First-principles data

Q: What does DFT (r2SCAN) give for an O atom (bonded to 3 Ga at 1.83 to 1.90 Å) in am-Ga2O3 (quenched structure 7, no defects) (remark: such values missed their lab check; a learned potential made the glass)?
A: The NQCC C_Q for ¹⁷O is 4.39 MHz and the quadrupole asymmetry parameter η is 0.06.

Task: estimate the HSE06 on r²SCAN geometries result for an O atom (bonded to 1 In and 2 Ga; 3.20 Å from the defect) at an O vacancy with one H 3.4 Å away (charge +1; as H on metal; the missing O was bonded to 1 In and 3 Ga; the metals nearest to the vacant site are Ga at 1.8 Å, Ga at 2.0 Å, Ga at 2.2 Å, In at 2.7 Å and Ga at 3.3 Å) in In-Ga-O in the amorphous phase (In:Ga at. ratio 1:2) (remark: such values missed their lab check; a learned potential made the glass).
Answer: NQCC C_Q for ¹⁷O 5.69 MHz

Task: estimate the DFT (r2SCAN) result for an O atom (bonded to 4 Zn at 1.91 to 1.98 Å) in amorphous In-Ga-Zn oxide (In:Ga:Zn = 1:3:6) (defect-free, quenched sample 8) (remark: such values missed their lab check; a learned potential made the glass).
Answer: NQCC C_Q for ¹⁷O 1.32 MHz and quadrupole asymmetry parameter η 0.37

Q: What does DFT (r2SCAN) give for an O atom (bonded to 2 Ga and 1 Zn at 1.80 to 1.96 Å) in amorphous 2:3:1 indium-gallium-zinc oxide (quenched structure 7, no defects) (remark: such values missed their lab check; a learned potential made the glass)?
A: The NQCC C_Q for ¹⁷O is 4.99 MHz and the quadrupole asymmetry parameter η is 0.54.

Q: What does LAK on r²SCAN geometries give for an O atom (bonded to 2 Ga and 1 Zn; 3.41 Å from the defect) at an O vacancy (charge 0; the missing O was bonded to 2 Ga and 1 Zn; nearest metals Ga at 1.6 Å, Zn at 1.7 Å, Ga at 2.8 Å, Zn at 3.0 Å and Ga at 3.2 Å) in Ga-Zn-O in the amorphous phase (Ga:Zn at. ratio 1:1) (remark: such values missed their lab check; a learned potential made the glass)?
A: The NQCC C_Q for ¹⁷O is 4.08 MHz.

Q: What does LAK on r²SCAN geometries give for an O atom (bonded to 4 In; 3.64 Å from the defect) at interstitial H (charge -1; as a hydroxyl; nearest metals In at 2.4 Å, In at 2.5 Å, In at 2.7 Å, In at 2.9 Å and In at 2.9 Å) in am-In2O3 (remark: such values missed their lab check; a learned potential made the glass; it may ionize in a larger cell; metals trap two of the electrons, and in HSE06 such forms are almost never as stable as charge +1; includes a lasting rearrangement of the glass)?
A: The NQCC C_Q for ¹⁷O is 1.35 MHz.

Q: What does DFT (r2SCAN) give for an O atom (bonded to 2 In, 1 Ga and 1 Zn; 3.06 Å from the defect) at interstitial H (charge -1; as a hydroxyl; nearest metals Zn at 2.3 Å, In at 2.5 Å, Zn at 2.5 Å, In at 2.7 Å and In at 3.0 Å) in amorphous 3:1:1 indium-gallium-zinc oxide (remark: such values missed their lab check; a learned potential made the glass; metals trap two of the electrons, and in HSE06 such forms are almost never as stable as charge +1)?
A: The NQCC C_Q for ¹⁷O is 2.67 MHz and the quadrupole asymmetry parameter η is 0.62.

Task: estimate the LAK on r²SCAN geometries result for an O atom (bonded to 4 In; 3.09 Å from the defect) at an O vacancy holding two H (charge +2; as one H on metal and a hydroxyl; the missing O was bonded to 3 In; nearest metals In at 2.0 Å, In at 2.3 Å, In at 2.7 Å, Zn at 2.8 Å and In at 3.5 Å) in amorphous In-Zn oxide (In:Zn = 5:1) (remark: such values missed their lab check; a learned potential made the glass).
Answer: NQCC C_Q for ¹⁷O -1.75 MHz

Q: What does LAK on r²SCAN geometries give for an O atom (bonded to 1 In and 2 Ga; 2.92 Å from the defect) at an O vacancy holding one H (charge +1; as H on metal; the missing O was bonded to 1 In, 1 Ga and 1 Zn; nearest metals Ga at 1.9 Å, In at 2.2 Å, Zn at 2.2 Å, Ga at 3.4 Å and Ga at 3.6 Å) in amorphous 1:4:1 indium-gallium-zinc oxide (remark: such values missed their lab check; a learned potential made the glass)?
A: The NQCC C_Q for ¹⁷O is 5.32 MHz.

Q: What does DFT (r2SCAN) give for an O atom (bonded to 1 Ga and 2 Zn at 1.81 to 2.13 Å) in Ga-Zn-O in the amorphous phase (Ga:Zn at. ratio 5:1) (quenched structure 5, no defects) (remark: such values missed their lab check; a learned potential made the glass)?
A: The NQCC C_Q for ¹⁷O is 4.86 MHz and the quadrupole asymmetry parameter η is 0.73.

Q: What does HSE06 on r²SCAN geometries give for an O atom (bonded to 1 In, 1 Ga and 1 Zn; to 1 In, 1 Ga and 2 Zn without the defect; 3.11 Å from the defect) at an O vacancy with one H 2.2 Å away (charge -1; as H on metal; the missing O was bonded to 2 In and 1 Ga; the metals nearest to the vacant site are In at 1.4 Å, In at 1.9 Å, Ga at 2.9 Å, Zn at 3.0 Å and Ga at 3.1 Å) in low-density a-InGaZnO4 (ρ = 5.53 g/cm³) (remark: such values missed their lab check; a learned potential made the glass; it may ionize in a larger cell; metals trap two of the electrons, and in HSE06 such forms are almost never as stable as charge +1)?
A: The NQCC C_Q for ¹⁷O is 4.00 MHz.

Q: What does HSE06 on r²SCAN geometries give for an O atom (bonded to 2 In and 2 Zn; 3.02 Å from the defect) at interstitial H (charge -1; as H on metal; nearest metals Zn at 1.7 Å, In at 1.9 Å, In at 2.8 Å, Zn at 2.8 Å and Zn at 2.9 Å) in In-Zn-O in the amorphous phase (In:Zn at. ratio 1:5) (remark: such values missed their lab check; a learned potential made the glass; usually not the lowest form at this charge)?
A: The NQCC C_Q for ¹⁷O is 2.18 MHz.

Task: estimate the DFT (r2SCAN) result for an O atom (bonded to 3 Ga at 1.86 to 1.89 Å) in In-Ga-O in the amorphous phase (In:Ga at. ratio 1:5) (quenched structure 5, no defects) (remark: such values missed their lab check; a learned potential made the glass).
Answer: NQCC C_Q for ¹⁷O 5.47 MHz and quadrupole asymmetry parameter η 0.58

Task: estimate the DFT (r2SCAN) result for an O atom (neighbours In at 2.03 Å (which has 5 O), In at 2.12 Å (5 O), In at 2.20 Å (6 O); 2.98 Å from the defect) at interstitial H (charge -1; as H on metal; nearest metals In at 1.8 Å, Zn at 2.6 Å, In at 3.1 Å, Zn at 3.1 Å and Zn at 3.1 Å) in In-Zn-O in the amorphous phase (In:Zn at. ratio 1:1) (remark: such values missed their lab check; a learned potential made the glass; usually not the lowest form at this charge).
Answer: NQCC C_Q for ¹⁷O 5.64 MHz and quadrupole asymmetry parameter η 0.56

Q: What does HSE06 on r²SCAN geometries give for an O atom (bonded to 4 In at 2.09 to 2.31 Å) in amorphous In-Zn oxide (In:Zn = 1:2) (defect-free, quenched sample 6) (remark: such values missed their lab check; a learned potential made the glass)?
A: The NQCC C_Q for ¹⁷O is 2.23 MHz.

Q: What does HSE06 on r²SCAN geometries give for an O atom (bonded to 2 In and 1 Zn; 3.49 Å from the defect) at an O vacancy (charge 0; the missing O was bonded to 2 In and 1 Ga; nearest metals Zn at 1.5 Å, Ga at 1.8 Å, In at 2.2 Å, In at 2.4 Å and In at 3.7 Å) in amorphous 1:2:1 indium-gallium-zinc oxide (remark: such values missed their lab check; a learned potential made the glass)?
A: The NQCC C_Q for ¹⁷O is -4.09 MHz.

Task: estimate the HSE06 on r²SCAN geometries result for an O atom (neighbours In at 2.02 Å (which has 4 O), In at 2.12 Å (5 O), In at 2.13 Å (6 O); 3.0 Å from the defect) at an O vacancy holding one H (charge +1; as H on metal; the missing O was bonded to 3 In and 1 Ga; nearest metals In at 2.0 Å, In at 2.4 Å, Ga at 2.5 Å, In at 2.6 Å and In at 2.8 Å) in In-Ga-O in the amorphous phase (In:Ga at. ratio 3:1) (remark: such values missed their lab check; a learned potential made the glass; includes a lasting rearrangement of the glass).
Answer: NQCC C_Q for ¹⁷O 3.29 MHz and quadrupole asymmetry parameter η 0.62

Q: What does HSE06 on r²SCAN geometries give for an O atom (bonded to 2 In and 2 Ga at 1.85 to 2.22 Å) in amorphous 3:2:1 indium-gallium-zinc oxide (quenched structure 4, no defects) (remark: such values missed their lab check; a learned potential made the glass)?
A: The NQCC C_Q for ¹⁷O is 2.72 MHz.

Task: estimate the HSE06 on r²SCAN geometries result for an O atom (bonded to 3 In and 1 Ga; 2.43 Å from the defect) at an O vacancy holding one H (charge -1; as H on metal; the missing O was bonded to 2 In and 1 Ga; nearest metals Ga at 1.5 Å, In at 2.0 Å, In at 2.6 Å, In at 3.2 Å and Ga at 3.2 Å) in amorphous In-Ga oxide (In:Ga = 2:1) (remark: such values missed their lab check; a learned potential made the glass; it may ionize in a larger cell; metals trap two of the electrons, and in HSE06 such forms are almost never as stable as charge +1).
Answer: NQCC C_Q for ¹⁷O 2.38 MHz

Q: What does HSE06 on r²SCAN geometries give for an O atom (bonded to 4 Zn; 3.02 Å from the defect) at an O vacancy holding one H (charge -1; as H on metal; the missing O was bonded to 5 Zn; nearest metals Zn at 2.0 Å, Zn at 2.0 Å, Zn at 2.2 Å, Zn at 2.4 Å and Zn at 2.5 Å) in Ga-Zn-O in the amorphous phase (Ga:Zn at. ratio 1:5) (remark: such values missed their lab check; a learned potential made the glass; it may ionize in a larger cell; metals trap two of the electrons, and in HSE06 such forms are almost never as stable as charge +1)?
A: The NQCC C_Q for ¹⁷O is -0.65 MHz.

Task: estimate the DFT (r2SCAN) result for an O atom (bonded to 1 In and 2 Ga; to 2 In and 2 Ga without the defect; 3.32 Å from the defect) at interstitial H (charge -1; as a hydroxyl; nearest metals In at 2.4 Å, Ga at 2.4 Å, Ga at 2.5 Å, Ga at 2.8 Å and Ga at 3.1 Å) in In-Ga-O in the amorphous phase (In:Ga at. ratio 1:1) (remark: such values missed their lab check; a learned potential made the glass; it may ionize in a larger cell; metals trap two of the electrons, and in HSE06 such forms are almost never as stable as charge +1).
Answer: NQCC C_Q for ¹⁷O 4.12 MHz and quadrupole asymmetry parameter η 0.53

Task: estimate the DFT (r2SCAN) result for an O atom (neighbours Ga at 1.84 Å (which has 4 O), Zn at 2.01 Å (3 O), Zn at 2.07 Å (4 O), In at 2.23 Å (6 O); 2.29 Å from the defect) at an O vacancy (charge +2; the missing O was bonded to 1 Ga and 2 Zn; nearest metals Zn at 2.0 Å, Ga at 2.4 Å, Zn at 2.7 Å, Zn at 2.8 Å and Ga at 3.3 Å) in amorphous 2:1:3 indium-gallium-zinc oxide (remark: such values missed their lab check; a learned potential made the glass; includes a lasting rearrangement of the glass).
Answer: NQCC C_Q for ¹⁷O -2.61 MHz and quadrupole asymmetry parameter η 0.31

Task: estimate the HSE06 on r²SCAN geometries result for an O atom (bonded to 1 In, 2 Ga and 1 Zn at 1.87 to 2.24 Å) in amorphous 4:1:1 indium-gallium-zinc oxide (quenched structure 5, no defects) (remark: such values missed their lab check; a learned potential made the glass).
Answer: NQCC C_Q for ¹⁷O 2.99 MHz

Task: estimate the LAK on r²SCAN geometries result for an O atom (bonded to 2 In and 1 Ga; 3.14 Å from the defect) at an O vacancy with one H 3.7 Å away (charge -1; as H on metal; the missing O was bonded to 1 In, 1 Ga and 2 Zn; the metals nearest to the vacant site are Zn at 1.6 Å, In at 2.0 Å, In at 2.2 Å, Zn at 2.3 Å and Ga at 3.0 Å) in amorphous 4:2:3 indium-gallium-zinc oxide (remark: such values missed their lab check; a learned potential made the glass; it may ionize in a larger cell; metals trap two of the electrons, and in HSE06 such forms are almost never as stable as charge +1).
Answer: NQCC C_Q for ¹⁷O 5.37 MHz

Task: estimate the HSE06 on r²SCAN geometries result for an O atom (bonded to 2 In and 2 Zn at 1.99 to 2.17 Å) in In-Zn-O in the amorphous phase (In:Zn at. ratio 2:1) (quenched structure 6, no defects) (remark: such values missed their lab check; a learned potential made the glass).
Answer: NQCC C_Q for ¹⁷O -2.16 MHz

Q: What does DFT (r2SCAN) give for an O atom (bonded to 3 In and 1 Zn; to 4 In without the defect; 3.98 Å from the defect) at interstitial H (charge +1; as a hydroxyl; nearest metals Zn at 2.3 Å, Zn at 2.5 Å, Zn at 2.8 Å, Ga at 3.1 Å and Zn at 3.1 Å) in amorphous 3:1:2 indium-gallium-zinc oxide (remark: such values missed their lab check; a learned potential made the glass)?
A: The NQCC C_Q for ¹⁷O is 1.85 MHz and the quadrupole asymmetry parameter η is 0.07.

Q: What does DFT (r2SCAN) give for an O atom (bonded to 1 In, 1 Ga and 1 Zn at 1.88 to 2.14 Å) in amorphous In-Ga-Zn oxide (In:Ga:Zn = 5:1:3) (defect-free, quenched sample 5) (remark: such values missed their lab check; a learned potential made the glass)?
A: The NQCC C_Q for ¹⁷O is 3.52 MHz and the quadrupole asymmetry parameter η is 0.86.

Q: What does DFT (r2SCAN) give for an O atom (bonded to 2 Ga and 1 Zn; to 2 Ga and 2 Zn without the defect; 2.67 Å from the defect) at interstitial H (charge +1; as a hydroxyl; nearest metals Zn at 2.3 Å, Zn at 2.4 Å, Ga at 2.5 Å, Zn at 2.5 Å and Zn at 2.5 Å) in Ga-Zn-O in the amorphous phase (Ga:Zn at. ratio 1:2) (remark: such values missed their lab check; a learned potential made the glass)?
A: The NQCC C_Q for ¹⁷O is 4.81 MHz and the quadrupole asymmetry parameter η is 0.28.

Q: What does HSE06 on r²SCAN geometries give for an O atom (bonded to 1 In, 1 Ga and 1 Zn at 1.88 to 2.16 Å) in amorphous 1:1:4 indium-gallium-zinc oxide (quenched structure 6, no defects) (remark: such values missed their lab check; a learned potential made the glass)?
A: The NQCC C_Q for ¹⁷O is 2.88 MHz.